Calculated properties

Task: estimate the r²SCAN+rVV10 result for an adsorbed 5-atom Co cluster on the clean hexagonal La2O3 (0001) facet (unreacted with the surface) (remark: this method missed its lab check).
Answer: energy of the heaped or upright form less the flat-lying form -0.30 eV